Calculated properties

formula  symmetry  method  interband imaginary permittivity ε″ at 0.5 eV  interband imaginary permittivity ε″ at 0.75 eV  interband imaginary permittivity ε″ at 1 eV  interband imaginary permittivity ε″ at 1.25 eV  interband imaginary permittivity ε″ at 1.5 eV  interband imaginary permittivity ε″ at 2 eV
intermetallic W3Ni2Ir2  Cmmm  DFT-r2SCAN  76  55  46  41  46  33
tantalum platinum telluride (Ta2PtTe6)  C2/m  r2SCAN+rVV10  6.1  7.4  10  14  11  11